First-principles data

Al2Ga2SnSb2Te in C2; DFT-r2SCAN; mean distance from Ga to its 4 nearest neighbours 2.683 Å; mean distance from Al to its 4 nearest neighbours 2.683 Å
In2AlGa3P4Sb2 in Cm; DFT-r2SCAN; mean distance from Ga to its 4 nearest neighbours 2.498 Å; mean distance from Al to its 4 nearest neighbours 2.482 Å
AlGa3N3P in Cm; DFT-r2SCAN; mean distance from Ga to its 4 nearest neighbours 2.062 Å; mean distance from Al to its 4 nearest neighbours 2.024 Å
InGa3BAs5 in Cm; DFT-r2SCAN; mean distance from Ga to its 4 nearest neighbours 2.448 Å; mean distance from B to its 4 nearest neighbours 2.182 Å
ZnGa2Te2Se2 in C2; DFT-HSE06; mean distance from Ga to its 4 nearest neighbours 2.532 Å
ordered Al0.5Ga1.5Te3 in P1; DFT-PBEsol; mean distance from Ga to its 4 nearest neighbours 2.641 Å